Computed values

PBE0-D3(BJ) gives the gas-phase reaction GaEtCl2 → GaEtCl + Cl a R(Ga-Cl_LG) in the reactant, LG = leaving group of 2.134 Å, a cumulative Wiberg-Mayer bond order of the leaving ligand to the remaining fragment of 0.97, a compliance-based force constant of the bond that breaks of 234 N/m, a q_Bader(LG), reactant (LG = leaving group) of -0.59 e and a De (frozen fragment geometries) of 433 kJ/mol.

PBE0-D3(BJ) predicts that the gas-phase reaction GaCl2(NMe2) → GaCl(NMe2) + Cl has a R(Ga-Cl_LG) in the reactant, LG = leaving group of 2.119 Å, a cumulative Wiberg-Mayer bond order of the leaving ligand to the remaining fragment of 0.97, a compliance-based force constant of the bond that breaks of 252 N/m, a q_Bader(LG), reactant (LG = leaving group) of -0.58 e and a De (frozen fragment geometries) of 428 kJ/mol.

PBE0-D3(BJ) gives the gas-phase reaction GaCl(OH)2 → Ga(OH)2 + Cl a R(Ga-Cl_LG) in the reactant, LG = leaving group of 2.128 Å, a cumulative Wiberg-Mayer bond order of the leaving ligand to the remaining fragment of 0.94, a compliance-based force constant of the bond that breaks of 243 N/m, a q_Bader(LG), reactant (LG = leaving group) of -0.59 e and a De (frozen fragment geometries) of 421 kJ/mol.

PBE0-D3(BJ) gives the gas-phase reaction GaCl2(NEtMe) → GaCl(NEtMe) + Cl a R(Ga-Cl_LG) in the reactant, LG = leaving group of 2.120 Å, a cumulative Wiberg-Mayer bond order of the leaving ligand to the remaining fragment of 0.97, a compliance-based force constant of the bond that breaks of 251 N/m, a q_Bader(LG), reactant (LG = leaving group) of -0.58 e and a De (frozen fragment geometries) of 429 kJ/mol.